First-principles data

r²SCAN run on Ca3Ni6GaB2 [R-3m, rhombohedral] finished: reflectance at 450 nm = 44 %, reflectance at 550 nm = 49 %, reflectance at 633 nm = 55 %, reflectance at 650 nm = 56 %
r²SCAN run on SrLa2Cu2 [P4/mbm, tetragonal] finished: reflectance at 450 nm = 51 %, reflectance at 550 nm = 57 %, reflectance at 633 nm = 57 %, reflectance at 650 nm = 58 %
r²SCAN+rVV10 run on Ba2IrN [P4/mmm] finished: reflectance at 450 nm = 41 %, reflectance at 550 nm = 46 %, reflectance at 633 nm = 39 %, reflectance at 650 nm = 39 %
r²SCAN run on Mg4Au3 [R-3m] finished: reflectance at 450 nm = 75 %, reflectance at 550 nm = 73 %, reflectance at 633 nm = 72 %, reflectance at 650 nm = 73 %
r²SCAN run on HfRhAl [Pnma, orthorhombic] finished: reflectance at 450 nm = 50 %, reflectance at 550 nm = 52 %, reflectance at 633 nm = 54 %, reflectance at 650 nm = 54 %
r²SCAN run on Y3Ag4Si4 [Immm, orthorhombic] finished: reflectance at 450 nm = 48 %, reflectance at 550 nm = 47 %, reflectance at 633 nm = 48 %, reflectance at 650 nm = 49 %
r²SCAN run on V4ZnGeC2 [P-6m2, hexagonal] finished: reflectance at 450 nm = 46 %, reflectance at 550 nm = 49 %, reflectance at 633 nm = 58 %, reflectance at 650 nm = 57 %
r²SCAN run on Ca3Rh4Ga4 [I-43m, cubic] finished: reflectance at 450 nm = 48 %, reflectance at 550 nm = 51 %, reflectance at 633 nm = 60 %, reflectance at 650 nm = 59 %
r²SCAN run on La3Pd4Sn4 [Immm, orthorhombic] finished: reflectance at 450 nm = 46 %, reflectance at 550 nm = 51 %, reflectance at 633 nm = 52 %, reflectance at 650 nm = 54 %
r²SCAN run on Y2NiSn3 [Cm, monoclinic] finished: reflectance at 450 nm = 52 %, reflectance at 550 nm = 54 %, reflectance at 633 nm = 55 %, reflectance at 650 nm = 54 %
r²SCAN run on HfFe2P2 [I4/mmm, tetragonal] finished: reflectance at 450 nm = 41 %, reflectance at 550 nm = 43 %, reflectance at 633 nm = 45 %, reflectance at 650 nm = 46 %
r²SCAN+rVV10 run on BaLaI4 [C2/c] finished: reflectance at 450 nm = 12 %, reflectance at 550 nm = 12 %, reflectance at 633 nm = 14 %, reflectance at 650 nm = 15 %